Relaxed structures from a DFT study of Ni on Ga's site at the Ga core of the 90° Shockley partial in GaAs (F-43m)

They can include metastable forms and reference structures, such as a clean host or a free molecule. Learned potentials proposed many of the starting structures, and made any amorphous part.

The defect in the dipole's cell (As288Ga287Ni, charge +3, net moment 2 μB), relaxed in r2SCAN:
576
Lattice="19.6274 -19.6999 0.0151 21.968 19.6999 -0.0305 0 0 16.0337" pbc="T T T"
As 15.684 -13.539 0.013
As 22.626 -13.523 0.007
Ga 18.001 -12.711 0.013
Ga 24.902 -12.66 0.005
As 10.984 -10.272 0.022
As 17.97 -10.252 0.01
As 24.881 -10.221 0.003
Ga 13.313 -9.43 0.008
Ga 20.286 -9.43 0.007
As 20.322 -6.973 0.006
As 27.204 -6.974 0.002
Ga 15.699 -6.153 0.005
Ga 29.511 -6.189 0.019
Ga 8.666 -6.086 0.017
Ga 22.638 -6.146 0.003
As 15.806 -3.692 0.005
As 22.755 -3.688 -0.001
As 29.568 -3.734 0.01
As 8.665 -3.586 0.015
Ga 3.846 -2.881 0.006
Ga 18.165 -2.878 0.001
Ga 25.076 -2.858 -0.007
As 3.509 -0.42 0.016
As 18.442 -0.427 0.019
Ga 20.791 0.421 -0.003
As 35.454 2.819 0.002
As 21.106 2.866 -0.005
Ga 16.534 3.676 -0.011
Ga 23.45 3.708 -0.008
Ga 37.765 3.705 -0.012
As 16.654 6.126 -0.001
As 30.598 6.093 0.029
As 23.572 6.164 -0.004
Ga 32.938 6.938 -0.001
Ga 18.963 6.958 -0.005
Ga 25.909 6.978 0
As 12.144 9.436 -0.009
As 19.009 9.412 0
As 25.961 9.446 -0.003
Ga 14.441 10.219 0.027
Ga 21.312 10.249 -0.008
Ga 28.293 10.271 0.009
As 21.291 12.709 -0.012
As 28.302 12.754 -0.007
Ga 16.703 13.467 -0.011
Ga 23.597 13.534 -0.016
As 23.505 15.995 -0.026
Ga 18.87 16.796 -0.022
Ga 30.582 3.608 0.082
As 14.417 12.654 0.068
Ga 31.883 -3.013 0.214
Ga 8.258 0.668 0.195
As 32.443 -0.625 0.723
As 34.74 -0.62 1.738
Ni 10.268 0.55 1.684
As 28.784 -0.474 1.944
Ga 24.296 0.427 1.93
As 10.833 2.832 1.914
As 16.998 -16.822 2.009
Ga 19.296 -15.982 2.013
As 19.175 -13.533 2.012
As 26.044 -13.463 2.012
Ga 14.472 -12.758 2.018
Ga 21.473 -12.704 2.011
As 14.468 -10.275 2.015
As 21.44 -10.253 2.008
As 28.308 -10.229 2.004
Ga 30.621 -9.489 2.004
Ga 9.816 -9.424 2.028
Ga 16.8 -9.442 2.016
Ga 23.738 -9.42 2.009
As 30.613 -7.067 2.008
As 16.839 -6.972 2.02
As 23.769 -6.972 2.005
As 9.837 -6.93 2.021
Ga 19.175 -6.156 2.011
Ga 26.073 -6.162 2.002
Ga 12.178 -6.095 1.989
As 5.058 -3.684 2.016
As 19.29 -3.695 2.013
As 26.164 -3.709 1.996
As 12.233 -3.608 1.961
Ga 35.119 -3.038 2.006
Ga 7.395 -2.871 2.033
Ga 14.628 -2.85 1.994
Ga 21.628 -2.861 1.999
Ga 28.471 -2.929 2.011
As 7.027 -0.398 2.038
As 14.862 -0.396 1.98
As 21.929 -0.412 1.981
Ga 17.269 0.411 1.995
Ga 39.307 0.429 1.963
Ga 4.599 0.462 2.011
As 17.635 2.849 1.993
As 4.244 2.899 2.004
As 24.612 2.871 1.983
Ga 34.159 3.561 2.007
Ga 13.098 3.718 1.975
Ga 19.967 3.686 1.991
Ga 26.994 3.663 1.994
Ga 6.478 3.812 1.985
As 20.097 6.14 1.997
As 27.077 6.132 1.997
As 34.102 6.061 1.995
As 13.222 6.162 1.992
Ga 15.532 6.947 2.004
Ga 29.429 6.926 2.038
Ga 8.702 7.049 1.976
Ga 22.415 6.977 1.996
As 15.568 9.391 2.021
As 22.467 9.436 1.997
As 29.461 9.416 2.013
Ga 17.862 10.223 2.004
Ga 24.786 10.259 1.997
As 17.839 12.675 2.003
As 24.774 12.724 1.99
Ga 20.127 13.515 1.993
Ga 27.095 13.547 1.993
As 20.029 15.972 1.98
Ga 22.311 16.811 1.975
As 22.014 19.273 1.967
Ga 32.901 -6.296 2.115
As 31.707 2.766 2.135
As 32.864 -3.867 2.24
Ga 31.033 0.393 2.448
As 11.276 -0.275 3.707
As 38.108 -0.434 3.907
Ga 27.632 0.403 3.898
Ga 35.714 0.41 3.875
Ga 9.896 3.827 3.91
As 20.45 -16.825 4.017
Ga 22.725 -15.974 4.025
As 15.68 -13.551 4.016
As 22.618 -13.531 4.019
Ga 18 -12.721 4.015
Ga 24.895 -12.687 4.024
As 10.982 -10.284 4.028
As 17.973 -10.263 4.013
As 24.864 -10.251 4.016
Ga 27.157 -9.452 4.008
Ga 13.306 -9.42 4.016
Ga 20.288 -9.438 4.012
As 20.326 -6.982 4.008
As 27.16 -7.025 4.008
As 13.332 -6.931 4.006
Ga 29.473 -6.324 4.011
Ga 8.661 -6.085 4.028
Ga 15.68 -6.121 4.019
Ga 22.638 -6.15 4.006
As 29.464 -3.912 3.999
As 36.255 -3.77 4.028
As 22.751 -3.695 3.999
As 8.671 -3.578 4.029
As 15.762 -3.648 4.028
Ga 3.82 -2.893 4.011
Ga 18.136 -2.858 4.01
Ga 25.067 -2.871 3.995
Ga 11.074 -2.75 3.972
As 3.503 -0.429 4.004
As 18.382 -0.406 4.018
As 25.325 -0.42 3.967
Ga 1.16 0.425 3.99
Ga 20.775 0.42 3.988
Ga 13.766 0.457 3.998
As 28.136 2.824 4.02
As 14.215 2.882 3.97
As 21.105 2.864 3.989
As 35.426 2.85 3.994
As 7.598 3.049 4.024
Ga 16.541 3.685 3.998
Ga 23.452 3.695 3.986
Ga 37.764 3.693 3.976
As 16.655 6.135 4.009
As 9.834 6.249 3.979
As 23.573 6.155 3.994
Ga 32.938 6.923 4.008
Ga 12.133 7.018 3.993
Ga 18.964 6.958 4.001
Ga 25.909 6.97 3.998
As 12.131 9.443 4.005
As 19.008 9.409 4.004
As 25.959 9.44 3.998
Ga 14.443 10.194 4.033
Ga 21.31 10.246 4.001
Ga 28.291 10.265 4.01
As 21.285 12.703 3.996
As 28.296 12.75 3.998
Ga 16.701 13.479 4.014
Ga 23.589 13.525 3.992
As 23.487 15.983 3.981
Ga 18.872 16.813 3.976
Ga 7.696 0.659 4.069
Ga 30.564 3.6 4.13
As 30.59 6.085 4.071
As 14.432 12.622 4.075
Ga 31.675 -3.039 4.243
As 31.152 -0.637 4.77
As 28.844 -0.619 5.757
As 34.798 -0.483 5.925
Ga 39.275 0.417 5.924
Ga 10.816 0.639 5.857
As 16.972 -16.831 6.015
Ga 19.278 -15.995 6.02
As 19.164 -13.543 6.022
As 26.043 -13.483 6.033
Ga 14.51 -12.719 6.023
Ga 21.463 -12.714 6.025
As 14.488 -10.251 6.014
As 21.431 -10.262 6.019
As 28.309 -10.234 6.01
Ga 30.617 -9.473 6.028
Ga 9.814 -9.432 6.032
Ga 16.816 -9.432 6.014
Ga 23.728 -9.429 6.018
As 16.854 -6.97 6.006
As 23.756 -6.984 6.014
As 30.612 -7.046 6.036
As 9.826 -6.939 6.032
Ga 19.185 -6.152 6.008
Ga 26.059 -6.188 6.012
Ga 12.164 -6.086 6.012
As 5.02 -3.71 6.018
As 19.302 -3.694 5.998
As 26.125 -3.745 6.008
As 12.206 -3.584 6.007
Ga 28.427 -3.023 5.984
Ga 7.339 -2.889 6.009
Ga 21.636 -2.86 6
Ga 35.096 -2.947 6.016
Ga 14.607 -2.789 6.044
As 21.918 -0.411 5.985
Ga 4.56 0.439 6.014
Ga 17.221 0.426 6.031
Ga 24.257 0.438 5.98
As 4.237 2.885 6.014
As 17.655 2.861 6.001
As 24.589 2.879 5.998
As 10.94 3.034 5.978
Ga 19.984 3.687 5.995
Ga 26.956 3.688 5.995
Ga 34.24 3.678 6.037
Ga 13.26 3.785 6.005
As 20.105 6.144 6.003
As 27.062 6.148 6.01
As 34.156 6.139 6.011
As 13.257 6.212 6
Ga 8.699 7.038 5.989
Ga 15.565 6.982 6.02
Ga 22.422 6.972 6
Ga 29.411 6.95 6.047
As 15.581 9.416 6.038
As 22.467 9.431 6.003
As 29.451 9.427 6.022
Ga 17.879 10.228 6.01
Ga 24.784 10.246 6.003
As 17.854 12.672 6.008
As 24.761 12.71 5.998
Ga 20.133 13.529 5.999
Ga 27.078 13.524 5.999
As 20.031 15.987 5.986
Ga 22.315 16.819 5.985
As 22.013 19.28 5.958
Ga 32.91 -6.286 6.089
As 6.919 -0.421 6.074
As 14.78 -0.324 6.118
As 31.909 2.817 6.149
Ga 6.475 3.786 6.058
As 32.88 -3.854 6.169
Ga 32.563 0.438 6.455
As 10.178 -0.461 7.883
As 25.474 -0.413 7.923
Ga 27.877 0.418 7.89
Ga 35.955 0.385 7.882
As 20.443 -16.828 8.025
Ga 22.72 -15.984 8.033
As 15.685 -13.544 8.029
As 22.624 -13.532 8.027
Ga 18.002 -12.716 8.029
Ga 24.898 -12.666 8.029
As 10.981 -10.274 8.04
As 17.972 -10.257 8.021
As 24.88 -10.225 8.021
Ga 13.312 -9.435 8.018
Ga 20.287 -9.432 8.022
Ga 27.179 -9.412 8.011
As 13.352 -6.955 7.996
As 20.325 -6.974 8.016
As 27.203 -6.97 8.017
Ga 8.6 -6.164 8.038
Ga 29.512 -6.191 8.033
Ga 15.699 -6.149 8.008
Ga 22.639 -6.141 8.015
As 36.25 -3.79 8.004
As 8.523 -3.698 8.04
As 15.814 -3.686 7.991
As 22.756 -3.683 8.006
As 29.569 -3.735 8.026
Ga 3.835 -2.88 8.033
Ga 10.852 -2.879 7.96
Ga 18.174 -2.868 8.003
Ga 25.076 -2.854 8.004
As 18.457 -0.419 7.978
As 38.264 -0.437 7.969
Ga 1.16 0.421 8.014
Ga 20.8 0.424 7.979
As 35.455 2.817 8.02
As 7.639 2.927 8.022
As 21.11 2.869 8.003
As 28.169 2.854 7.978
As 14.359 3.013 8.021
Ga 23.449 3.704 8.003
Ga 37.767 3.7 8.006
Ga 16.644 3.765 8.016
Ga 9.867 3.85 8.006
As 30.595 6.092 8.046
As 16.709 6.196 8.023
As 23.567 6.158 8.01
As 9.84 6.263 7.989
Ga 32.936 6.936 8.016
Ga 12.145 7.02 8.007
Ga 19.006 6.998 8.013
Ga 25.901 6.964 8.016
As 12.14 9.44 8.009
As 19.029 9.443 8.018
As 25.943 9.426 8.014
Ga 14.442 10.223 8.044
Ga 28.271 10.235 8.027
Ga 21.327 10.266 8.009
As 21.295 12.722 8.006
As 28.251 12.704 8.013
Ga 16.706 13.47 8.007
Ga 23.599 13.538 8.004
As 23.499 15.998 7.994
Ga 18.876 16.799 7.997
As 3.534 -0.417 8.057
Ga 7.921 0.482 8.108
Ga 30.579 3.608 8.098
As 14.418 12.658 8.085
Ga 31.884 -3.014 8.23
Ga 13.859 0.636 8.267
As 32.443 -0.625 8.741
Ga 11.661 0.67 9.41
As 34.741 -0.619 9.755
As 12.257 -3.6 9.911
Ga 24.301 0.43 9.937
As 16.999 -16.823 10.03
Ga 19.297 -15.986 10.034
As 19.175 -13.535 10.031
As 26.046 -13.49 10.02
Ga 14.472 -12.761 10.032
Ga 21.472 -12.706 10.03
As 14.47 -10.279 10.024
As 21.439 -10.253 10.024
As 28.304 -10.221 10.014
Ga 30.618 -9.483 10.022
Ga 9.817 -9.422 10.049
Ga 16.803 -9.448 10.025
Ga 23.736 -9.415 10.023
As 30.612 -7.063 10.026
As 16.846 -6.98 10.018
As 23.766 -6.966 10.019
As 9.837 -6.926 10.036
Ga 19.179 -6.156 10.019
Ga 26.071 -6.156 10.017
Ga 12.186 -6.092 9.979
As 5.045 -3.685 10.045
As 19.303 -3.695 10.011
As 26.16 -3.703 10.011
Ga 35.12 -3.037 10.024
Ga 21.638 -2.856 10.007
Ga 28.469 -2.928 10.025
Ga 14.691 -2.835 9.989
As 28.776 -0.472 9.958
As 15.171 -0.413 10.035
As 21.94 -0.407 9.976
Ga 17.471 0.419 10.033
Ga 39.328 0.43 9.989
As 4.241 2.877 10.021
As 17.7 2.871 10.02
As 24.613 2.874 9.999
As 10.981 2.979 9.954
Ga 34.158 3.561 10.024
Ga 20.009 3.703 10.018
Ga 26.993 3.665 10.011
Ga 6.479 3.774 9.994
Ga 13.226 3.863 9.99
As 27.077 6.133 10.015
As 34.101 6.06 10.012
As 20.121 6.156 10.017
As 13.278 6.27 10.024
Ga 15.587 7.007 10.027
Ga 22.432 6.987 10.017
Ga 8.69 7.06 9.981
As 15.592 9.437 10.043
As 22.474 9.444 10.016
As 29.461 9.415 10.032
Ga 17.885 10.252 10.024
Ga 24.79 10.263 10.017
As 17.852 12.698 10.023
As 24.772 12.726 10.012
Ga 20.139 13.53 10.014
Ga 27.089 13.548 10.02
As 20.039 15.984 10.002
Ga 22.323 16.82 10.002
As 22.046 19.282 10.006
Ga 32.901 -6.293 10.133
Ga 7.362 -2.837 10.079
Ga 4.653 0.438 10.082
Ga 29.429 6.926 10.057
As 7.041 -0.369 10.206
As 31.704 2.767 10.152
As 32.865 -3.865 10.258
Ga 31.027 0.394 10.463
As 11.693 -0.37 11.683
As 38.109 -0.431 11.923
Ga 27.626 0.403 11.916
Ga 35.714 0.412 11.89
Ga 9.859 3.875 11.945
As 20.455 -16.824 12.04
Ga 22.732 -15.981 12.039
As 15.68 -13.548 12.033
As 22.621 -13.534 12.035
Ga 17.999 -12.719 12.031
Ga 24.897 -12.686 12.025
As 10.984 -10.282 12.046
As 17.971 -10.26 12.029
As 24.863 -10.249 12.025
Ga 13.31 -9.423 12.023
Ga 20.287 -9.435 12.027
Ga 27.155 -9.445 12.02
As 20.323 -6.978 12.024
As 27.157 -7.02 12.023
As 13.342 -6.937 12.002
Ga 29.471 -6.321 12.029
Ga 15.696 -6.147 12.023
Ga 22.636 -6.145 12.023
Ga 8.682 -6.047 12.044
As 29.461 -3.91 12.016
As 36.257 -3.765 12.047
As 15.807 -3.684 12.013
As 22.748 -3.69 12.016
As 8.713 -3.53 12.045
Ga 3.836 -2.876 12.049
Ga 18.176 -2.868 12.019
Ga 25.065 -2.868 12.013
Ga 11.168 -2.793 11.953
As 25.317 -0.415 11.986
Ga 1.2 0.43 12.04
Ga 14.04 0.421 12.017
Ga 20.863 0.422 12.022
As 28.134 2.825 12.039
As 14.264 2.885 11.978
As 21.13 2.872 12.021
As 35.426 2.852 12.011
As 7.605 3.016 12.011
Ga 16.571 3.696 12.014
Ga 23.468 3.704 12.012
Ga 37.764 3.695 11.995
As 16.678 6.146 12.028
As 23.584 6.164 12.017
As 9.844 6.287 11.97
Ga 32.937 6.924 12.026
Ga 18.982 6.968 12.02
Ga 25.918 6.981 12.018
Ga 12.141 7.052 12.02
As 19.019 9.419 12.023
As 12.135 9.47 12.028
As 25.969 9.452 12.018
Ga 21.319 10.255 12.021
Ga 28.301 10.282 12.028
As 21.294 12.712 12.018
As 28.316 12.77 12.017
Ga 16.704 13.486 12.035
Ga 23.598 13.536 12.016
As 23.502 15.995 12.009
Ga 18.874 16.817 11.996
As 3.56 -0.411 12.086
As 18.517 -0.422 12.055
Ga 30.562 3.601 12.148
As 30.59 6.087 12.09
Ga 14.45 10.208 12.055
As 14.435 12.634 12.096
Ga 8.08 0.637 12.235
Ga 31.672 -3.038 12.26
As 31.147 -0.636 12.786
Ga 10.529 0.663 13.536
As 28.84 -0.619 13.775
As 34.793 -0.482 13.937
Ga 39.268 0.422 13.94
As 16.974 -16.826 14.033
Ga 19.281 -15.99 14.037
As 19.164 -13.537 14.04
As 26.047 -13.461 14.036
Ga 14.509 -12.713 14.04
Ga 21.464 -12.71 14.037
As 21.43 -10.258 14.035
As 14.486 -10.245 14.032
As 28.309 -10.22 14.023
Ga 16.816 -9.432 14.034
Ga 23.729 -9.429 14.031
As 16.853 -6.971 14.03
As 23.753 -6.983 14.03
As 9.847 -6.922 14.043
Ga 19.184 -6.154 14.031
Ga 26.058 -6.189 14.031
Ga 12.194 -6.107 14.021
As 5.082 -3.668 14.039
As 19.304 -3.697 14.029
As 26.122 -3.746 14.027
As 12.275 -3.623 14.001
Ga 28.424 -3.023 14.002
Ga 14.67 -2.859 14.027
Ga 21.64 -2.861 14.026
Ga 35.094 -2.944 14.033
As 21.939 -0.413 14.04
Ga 17.354 0.414 14.046
Ga 24.271 0.439 14.017
As 4.256 2.89 14.029
As 17.658 2.856 14.025
As 24.597 2.882 14.025
As 10.881 3.035 13.961
Ga 19.987 3.692 14.022
Ga 26.961 3.693 14.017
Ga 6.484 3.813 14.016
Ga 13.2 3.753 13.975
As 20.109 6.147 14.026
As 34.157 6.14 14.028
As 13.248 6.19 14.008
As 27.068 6.154 14.03
Ga 15.553 6.969 14.03
Ga 22.428 6.98 14.022
Ga 8.703 7.055 13.988
As 22.476 9.439 14.023
As 29.459 9.438 14.039
Ga 17.875 10.222 14.027
Ga 24.796 10.263 14.023
As 17.853 12.667 14.026
As 24.786 12.73 14.017
Ga 20.132 13.526 14.017
Ga 27.108 13.56 14.019
As 20.03 15.985 14.005
Ga 22.313 16.82 14.005
As 22.002 19.28 13.972
Ga 30.617 -9.462 14.05
Ga 9.82 -9.42 14.05
As 30.611 -7.038 14.056
Ga 32.91 -6.281 14.109
Ga 7.412 -2.808 14.057
As 14.978 -0.412 14.082
Ga 4.678 0.456 14.096
Ga 34.24 3.679 14.053
Ga 29.415 6.958 14.067
As 15.579 9.407 14.056
As 32.878 -3.85 14.187
As 7.095 -0.342 14.247
As 31.909 2.818 14.166
Ga 32.559 0.439 14.47
As 11.185 -0.272 15.771
Ga 27.883 0.417 15.912
Ga 35.947 0.386 15.895
As 20.452 -16.82 16.04
Ga 22.732 -15.972 16.039
Ga 27.183 -9.416 16.032
As 13.351 -6.951 16.03
As 36.246 -3.793 16.02
Ga 11.049 -2.763 15.979
As 25.482 -0.417 15.955
As 38.251 -0.439 15.978
Ga 1.139 0.428 16.022
Ga 13.715 0.469 16.001
As 14.199 2.884 16.008
As 28.174 2.854 15.997
As 7.609 3.019 16.023
Ga 9.848 3.893 16.013
As 9.842 6.296 15.996
Ga 12.149 7.015 16.017
